crystal; space group; system; method; remark; result
MoSi2; I4/mmm, #139; Rh_i diffusion; r2SCAN; "not checked against measurements; may not be converged with the cell's size"; solution energy at the highest saddle point, relative to bulk Rh 6.85 eV
ZrB2; P6/mmm; Cr migration by the interstitial mechanism; RPBE on r2SCAN geometries; "not checked against measurements; may not be converged with the cell's size"; solution energy at the highest saddle point, relative to bulk Cr 10.39 eV